DFT results

At the SevenNet-0 (machine-learned potential) level, Ba<sub>2</sub>MgAl<sub>7</sub> [P-4m2] shows an elastic stiffness c44 of 15.35 GPa, a Poisson's ratio (Hill) of 0.356, a v<sub>L</sub> (polycrystal) of 4.147 km s⁻¹, a transverse wave speed c<sub>T</sub> in a polycrystalline solid of 1.963 km s⁻¹ and a θ<sub>D</sub> from elastic constants of 226.0 K. At the PET-OMat-S+D3(BJ) (machine-learned potential) level, ordered Ba<sub>0.5</sub>Ca<sub>0.5</sub>As [P-6m2] shows an elastic stiffness c44 of 26.47 GPa, a Poisson's ratio (Hill) of 0.294, a v<sub>L</sub> (polycrystal) of 3.836 km s⁻¹, a transverse wave speed c<sub>T</sub> in a polycrystalline solid of 2.072 km s⁻¹ and a θ<sub>D</sub> from elastic constants of 219.6 K. According to PET-OMAD-S (machine-learned potential), HfRuC [P-62m] has an elastic stiffness c44 of 167.7 GPa, a Poisson's ratio (Hill) of 0.257, a v<sub>L</sub> (polycrystal) of 5.997 km s⁻¹, a transverse wave speed c<sub>T</sub> in a polycrystalline solid of 3.430 km s⁻¹ and a θ<sub>D</sub> from elastic constants of 493.2 K. According to Stillinger-Weber (force field), Hg<sub>3</sub>ZnSe<sub>2</sub>Te<sub>2</sub> [R3m] has an elastic stiffness c44 of 16.87 GPa, a Poisson's ratio (Hill) of 0.345, a v<sub>L</sub> (polycrystal) of 3.045 km s⁻¹, a transverse wave speed c<sub>T</sub> in a polycrystalline solid of 1.480 km s⁻¹ and a θ<sub>D</sub> from elastic constants of 160.7 K. At the PET-OMAD-S (machine-learned potential) level, rubidium lithium yttrium chloride (RbLi2YCl6) [R-3, #148] shows an elastic stiffness c44 of 5.46 GPa, a Poisson's ratio (Hill) of 0.282, a v<sub>L</sub> (polycrystal) of 3.344 km s⁻¹, a transverse wave speed c<sub>T</sub> in a polycrystalline solid of 1.842 km s⁻¹ and a θ<sub>D</sub> from elastic constants of 200.4 K. According to PBEsol, InAl<sub>2</sub>NAs<sub>2</sub> [P3m1] has an elastic stiffness c44 of 31.40 GPa, a Poisson's ratio (Hill) of 0.303, an estimated Vickers hardness (empirical correlation) of 5.651 GPa, a v<sub>L</sub> (polycrystal) of 5.377 km s⁻¹, a transverse wave speed c<sub>T</sub> in a polycrystalline solid of 2.859 km s⁻¹ and a θ<sub>D</sub> from elastic constants of 349.8 K. At the PET-OMat-S (machine-learned potential) level, Y<sub>3</sub>Ni<sub>2</sub>Cu [P4/mmm] shows an elastic stiffness c44 of 32.01 GPa, a Poisson's ratio (Hill) of 0.321, a v<sub>L</sub> (polycrystal) of 4.432 km s⁻¹, a transverse wave speed c<sub>T</sub> in a polycrystalline solid of 2.275 km s⁻¹ and a θ<sub>D</sub> from elastic constants of 280.5 K. At the PBEsol level, CoPdNi<sub>4</sub> [F-43m] shows an elastic stiffness c44 of 105.8 GPa, a maximum atom-resolved spin moment of 2.019 μ_B, a Poisson's ratio (Hill) of 0.309, a v<sub>L</sub> (polycrystal) of 5.881 km s⁻¹, a transverse wave speed c<sub>T</sub> in a polycrystalline solid of 3.091 km s⁻¹ and a θ<sub>D</sub> from elastic constants of 456.7 K. At the PET-MAD-S 1.6 (machine-learned potential) level, NaIn<sub>2</sub>BiI<sub>6</sub> [R3] shows an elastic stiffness c44 of 4.65 GPa, a Poisson's ratio (Hill) of 0.394, a v<sub>L</sub> (polycrystal) of 1.884 km s⁻¹, a transverse wave speed c<sub>T</sub> in a polycrystalline solid of 0.787 km s⁻¹ and a θ<sub>D</sub> from elastic constants of 75.39 K. At the PET-OMat-S (machine-learned potential) level, YTaB<sub>4</sub> [P6/mmm] shows an elastic stiffness c44 of 232.5 GPa, a Poisson's ratio (Hill) of 0.132, a v<sub>L</sub> (polycrystal) of 7.721 km s⁻¹, a transverse wave speed c<sub>T</sub> in a polycrystalline solid of 5.027 km s⁻¹ and a θ<sub>D</sub> from elastic constants of 752.4 K. At the PET-MAD-S 1.6 (machine-learned potential) level, potassium rubidium copper arsenide (KRb2Cu3As2) [R-3m, #166] shows an elastic stiffness c44 of 8.30 GPa, a maximum phonon frequency at Γ (simulation cell) of 279.7 1/cm, a Poisson's ratio (Hill) of 0.377, a v<sub>L</sub> (polycrystal) of 2.672 km s⁻¹, a transverse wave speed c<sub>T</sub> in a polycrystalline solid of 1.188 km s⁻¹ and a θ<sub>D</sub> from elastic constants of 133.3 K. According to EAM (force field), Pd<sub>5</sub>Pt [P4/mmm] has an elastic stiffness c44 of 75.90 GPa, a Poisson's ratio (Hill) of 0.381, a v<sub>L</sub> (polycrystal) of 4.602 km s⁻¹, a transverse wave speed c<sub>T</sub> in a polycrystalline solid of 2.018 km s⁻¹ and a θ<sub>D</sub> from elastic constants of 276.9 K. According to PET-OMAD-S (machine-learned potential), CsRbMg<sub>2</sub>Sb<sub>2</sub> [P4mm] has an elastic stiffness c44 of 8.25 GPa, a Poisson's ratio (Hill) of 0.251, a v<sub>L</sub> (polycrystal) of 2.920 km s⁻¹, a transverse wave speed c<sub>T</sub> in a polycrystalline solid of 1.684 km s⁻¹ and a θ<sub>D</sub> from elastic constants of 171.4 K. At the SevenNet-l3i5 (machine-learned potential) level, InAl<sub>4</sub>N<sub>2</sub>P<sub>3</sub> [R3m] shows an elastic stiffness c44 of 30.24 GPa, a Poisson's ratio (Hill) of 0.361, an estimated Vickers hardness (empirical correlation) of 4.055 GPa, a v<sub>L</sub> (polycrystal) of 6.140 km s⁻¹, a transverse wave speed c<sub>T</sub> in a polycrystalline solid of 2.861 km s⁻¹ and a θ<sub>D</sub> from elastic constants of 370.2 K. According to rVV10, Ge<sub>2</sub>BiSbTe<sub>5</sub> [R3m] has an elastic stiffness c44 of 10.48 GPa and a Poisson's ratio (Hill) of 0.300. At the PET-OMAD-S (machine-learned potential) level, Mg<sub>3</sub>ZnSTe<sub>3</sub> [R3m] shows an elastic stiffness c44 of 13.59 GPa, a Poisson's ratio (Hill) of 0.343, a v<sub>L</sub> (polycrystal) of 3.949 km s⁻¹, a transverse wave speed c<sub>T</sub> in a polycrystalline solid of 1.931 km s⁻¹ and a θ<sub>D</sub> from elastic constants of 210.1 K.